Computed values

ordered CdSiAs₀.₅P₁.₅ [C2, #5] / HSE06 / calculated E_gap: 1.91 eV
Sc₁₂In₃Sn [P4/mmm, #123], Ga_In (site 1 of 2), 1 in 6 / r²SCAN (remark: doubtful: the average over energy may be far from the value at the Fermi level itself, and can even change the other way) / electronic DOS in a window of about ±0.4 eV centered on the Fermi energy: 1.449 states/eV per atom
RuPtO₄ [P2₁/c, #14] / r2SCAN+SOC / calculated E_gap: 0.00 eV
Sr₅Ge₃ [I4/mcm, #140] / optB86b-vdW (remark: doubtful: the average over energy may be far from the value at the Fermi level itself, and can even change the other way) / electronic DOS in a window of about ±0.4 eV centered on the Fermi energy: 0.589 states/eV per atom